Task: estimate the r²SCAN + spin-orbit coupling result for orthorhombic Ag2NaBr2Cl [Cmc2_1].
Answer: valence split off energy 0.076 eV, valence spin splitting 20 meV, valence spin splitting coefficient α 0.23 eV Å and conduction spin splitting 0.00 meV

Task: estimate the r²SCAN + spin-orbit coupling result for cubic AlScF6 [Fm-3m].
Answer: valence split off energy 0.033 eV, valence spin splitting 0.00 meV, valence spin splitting coefficient α 0.00 eV Å, conduction split off energy 0.024 eV and conduction spin splitting 0.00 meV

Q: What does r²SCAN + spin-orbit coupling give for Ca3LaP3 [P213]?
A: The valence split off energy is 0.054 eV, the valence spin splitting is 0.00 meV and the conduction spin splitting is 0.00 meV.

Q: What does r²SCAN + spin-orbit coupling give for stannite GaZn2CuSe4?
A: The valence split off energy is 0.16 eV, the valence spin splitting is 1 meV, the valence spin splitting coefficient α is 0.10 eV Å and the conduction spin splitting is 0.00 meV.

Task: estimate the r²SCAN + spin-orbit coupling result for tetragonal ZnLiRbSe2 [I-4m2].
Answer: valence split off energy 0.37 eV, valence spin splitting 0.00 meV, conduction spin splitting 0.00 meV and conduction spin splitting coefficient α 0.06 eV Å

Task: estimate the r²SCAN + spin-orbit coupling result for cubic ZrNa8P4 [Fd-3m].
Answer: valence split off energy 0.023 eV, valence spin splitting 0.00 meV, valence spin splitting coefficient α 0.00 eV Å, conduction spin splitting 0.00 meV and conduction spin splitting coefficient α 0.00 eV Å

Task: estimate the r²SCAN + spin-orbit coupling result for trigonal BeSrAsH [P3m1].
Answer: valence split off energy 0.24 eV, valence spin splitting 54 meV, valence spin splitting coefficient α 0.70 eV Å, conduction spin splitting 0.00 meV and conduction spin splitting coefficient α 0.08 eV Å

Task: estimate the r²SCAN + spin-orbit coupling result for LiTaF6 [Fm-3m].
Answer: valence split off energy 0.033 eV, valence spin splitting 0.00 meV, valence spin splitting coefficient α 0.00 eV Å, conduction split off energy 0.49 eV and conduction spin splitting 0.00 meV

Task: estimate the r²SCAN + spin-orbit coupling result for trigonal Sn2Mg6Ge [P-3m1].
Answer: valence split off energy 0.42 eV, valence spin splitting 0.00 meV, valence spin splitting coefficient α 0.00 eV Å, conduction spin splitting 0.00 meV and conduction spin splitting coefficient α 0.00 eV Å

Q: What does r²SCAN + spin-orbit coupling give for cubic ordered ZnTe0.75Se0.25 [P-43m]?
A: The valence split off energy is 0.77 eV, the valence spin splitting is 0.00 meV and the conduction spin splitting is 0.00 meV.

Task: estimate the r²SCAN + spin-orbit coupling result for monoclinic Zn3Te2Se [Cc].
Answer: valence split off energy 0.72 eV, valence spin splitting 0.00 meV, valence spin splitting coefficient α 0.06 eV Å and conduction spin splitting 0.00 meV

Task: estimate the r²SCAN + spin-orbit coupling result for C14H16NiO2P2Se4 [P-1].
Answer: valence split off energy 0.17 eV, valence spin splitting 0.00 meV, valence spin splitting coefficient α 0.00 eV Å, conduction spin splitting 0.00 meV and conduction spin splitting coefficient α 0.00 eV Å

Q: What does r²SCAN + spin-orbit coupling give for cubic ordered GaAs0.75P0.25 [P-43m]?
A: The valence split off energy is 0.27 eV, the valence spin splitting is 0.00 meV and the conduction spin splitting is 0.00 meV.

Task: estimate the r²SCAN + spin-orbit coupling result for cubic N2H8SeBr6 [Fm-3m].
Answer: valence split off energy 0.27 eV, valence spin splitting 0.00 meV, valence spin splitting coefficient α 0.00 eV Å, conduction spin splitting 0.00 meV and conduction spin splitting coefficient α 0.00 eV Å

Task: estimate the r²SCAN + spin-orbit coupling result for Cs2KInCl6 [Fm-3m].
Answer: valence split off energy 0.065 eV, valence spin splitting 0.00 meV, valence spin splitting coefficient α 0.00 eV Å, conduction spin splitting 0.00 meV and conduction spin splitting coefficient α 0.00 eV Å

Q: What does r²SCAN + spin-orbit coupling give for cubic BiBa3I3 [Pm-3m]?
A: The valence split off energy is 1.58 eV, the valence spin splitting is 0.00 meV, the valence spin splitting coefficient α is 0.00 eV Å, the conduction spin splitting is 0.00 meV and the conduction spin splitting coefficient α is 0.00 eV Å.

Q: What does r²SCAN + spin-orbit coupling give for cubic dicopper sulfide (Cu2S) [Pn-3m]?
A: The valence split off energy is 0.11 eV, the valence spin splitting is 0.00 meV, the valence spin splitting coefficient α is 0.00 eV Å, the conduction spin splitting is 0.00 meV and the conduction spin splitting coefficient α is 0.00 eV Å.

Q: What does r²SCAN + spin-orbit coupling give for hexagonal AlZnLa3Se7 [P6_3]?
A: The valence split off energy is 0.42 eV, the valence spin splitting is 12 meV, the valence spin splitting coefficient α is 0.23 eV Å and the conduction spin splitting is 2 meV.

Q: What does r²SCAN + spin-orbit coupling give for cubic strontium hexafluorogermanate (SrGeF6) [Fm-3m]?
A: The valence split off energy is 0.033 eV, the valence spin splitting is 0.00 meV, the valence spin splitting coefficient α is 0.00 eV Å, the conduction spin splitting is 0.00 meV and the conduction spin splitting coefficient α is 0.00 eV Å.

Task: estimate the r²SCAN + spin-orbit coupling result for tetragonal BiAl2As [I-42d].
Answer: valence split off energy 1.27 eV, valence spin splitting 0.00 meV, valence spin splitting coefficient α 0.15 eV Å and conduction spin splitting 0.00 meV

Task: estimate the r²SCAN + spin-orbit coupling result for Cu2Al2Te3S [C2].
Answer: valence split off energy 0.35 eV, valence spin splitting 6 meV, valence spin splitting coefficient α 0.34 eV Å, conduction spin splitting 5 meV and conduction spin splitting coefficient α 0.22 eV Å

Task: estimate the r²SCAN + spin-orbit coupling result for Cs2HgTe [Fm-3m].
Answer: valence split off energy 0.62 eV, valence spin splitting 0.00 meV, valence spin splitting coefficient α 0.00 eV Å, conduction spin splitting 0.00 meV and conduction spin splitting coefficient α 0.00 eV Å

Q: What does r²SCAN + spin-orbit coupling give for monoclinic Ag2LiBr3 [Cc]?
A: The valence split off energy is 0.14 eV, the valence spin splitting is 15 meV, the valence spin splitting coefficient α is 0.20 eV Å and the conduction spin splitting is 0.00 meV.

Task: estimate the r²SCAN + spin-orbit coupling result for trigonal Sr2RaSe3 [P-3m1].
Answer: valence split off energy 0.44 eV, valence spin splitting 0.00 meV, valence spin splitting coefficient α 0.00 eV Å, conduction spin splitting 0.00 meV and conduction spin splitting coefficient α 0.00 eV Å